Calculated properties

formula	space group	system	theory	remark	surface energy γ [J/m²]
K2MgGeS4	I-42m	(100) slab, 3.8-Å-thick slab	WC	doubtful: it includes the strain energy of another functional's geometry	0.33